Simulation summary

1. rhombohedral Ti₂TaNbN₄ (R3m): DFT (PBEsol) volume 9.9 Å³ per atom
2. ZnCdGa4Se8 (C2): r2SCAN meta-GGA electron effective mass 0.17 electron masses
3. VNbSe4 (P-6m2), -1.6% biaxial strain in the (0001) plane: vdW-DF-cx magnetic moment 0.13 μB per atom
4. Al4TeSe2S (P3m1), -1.5% biaxial strain in the (0001) plane: PBE+D3(BJ) volume 24.5 Å³ per atom
5. tetragonal SnZn₃Te₄ (P4/mmm), at 1 gigapascals: DFT-LDA volume 24.0 Å³ per atom
6. cubic Li₃SrGaTe₄ (P-43m): BLYP volume 34.2 Å³ per atom
7. monoclinic ordered Sc₀.₇₅Ga₀.₂₅N (C2/m): MACE-MPA-0 (machine-learned potential) shear modulus (Hill average) 121.2 GPa, Young's modulus (Hill average) 302.1 GPa, Poisson's ratio (Hill average) 0.247, longitudinal speed of sound in a polycrystal 8.576 km/s, transverse speed of sound in a polycrystal 4.973 km/s, elastic Debye temperature 737.9 K
8. tetragonal ordered Mg₀.₅Zn₀.₅O (P4/mmm), -1.6% uniaxial strain parallel to [110]: vdW-DF-cx volume 9.7 Å³ per atom
9. NaBiTi2O6 (P4/mmm): DFT-LDA (remark: doubtful) hole mass (harmonic mean over directions) 1.463 m_e
10. pyrargyrite Ag₃SbS₃ (R3c): HSE06@PBE calculated smallest direct gap 1.560 eV
11. rocksalt ScN, (001) biaxial strain, ε = -3%: DFT (PBE) density of states within about 0.2 eV of the Fermi level 0.029 states/eV per atom, energy relative to the unstrained cell 31.72 meV/atom, mean in-plane stress, positive in tension -15.87 GPa
12. AuCrS2 (P-3m1): r2SCAN+rVV10 calculated band gap 0.00 eV